We ran optB88-vdW//rev-vdW-DF2 on the step CH3OH* → CH3O* + H* on hfac-precovered Ru(0001) (1.3 hfac/nm²) (1.59 nm² cell, hfac: hexafluoroacetylacetonate) (remark: the same calculation in rev-vdW-DF2 missed its lab check on clean surfaces' barriers; the barrier may be too high, as the path starts above the reactants' lowest state; any barrier to entering the layer is left out) and found that its saddle-point energy with respect to the gaseous reactant is -0.07 eV. We ran transition-state theory on r2SCAN+rVV10 on the reaction P(SiH3)3(g) → P(SiH3)2* + SiH3* (dissociative adsorption; the two halves go to facing atoms of two dimer rows) at whichever two nearby dimer atoms give the lowest path (bare Ge and bare Ge) on 2×1 reconstruction of the clean Ge(001) surface (2.56 nm² cell) (remark: this method missed its lab check on barriers) and found that its log10 of the rate constant in s⁻¹ from the adsorbed state at 300 °C is 9.8, its log10 of the rate constant in s⁻¹ from the adsorbed state at 400 °C is 10.1 and its log10 of the rate constant in s⁻¹ from the adsorbed state at 500 °C is 10.3. When Sb at the Σ5 (310)[001] symmetric tilt grain boundary in bcc Mo (one solute atom per 0.78 nm²) is calculated with DFT-PBEsol (remark: only its sign in r2SCAN was checked against measurements), the Rice-Wang change in work of separation per solute atom, solute left in its as-cleaved position (negative if embrittling) is -2.44 eV. We ran DFT-r2SCAN on N diffusion along the bcc Ta Σ5[001](310) STGB (remark: this method missed its lab check) and found that its substitutional N energy relative to the most stable N site there is 1.18 eV and its interstitial nitrogen energy relative to the most stable nitrogen state there is 0.00 eV.